DFT results

A vacancy–silicon defect pair (VN–SiB) in zinc-blende boron nitride (charge +2, atom: B with 3 N at 1.49 to 1.50 Å, 1.8 Å from the defect) was studied in PBEsol ΔSCF on r2SCAN geometries (remark: such values missed their lab check, which had only other elements), where its B 1s core-level shift (CLS) referenced to the ideal bulk crystal equals 1.34 eV.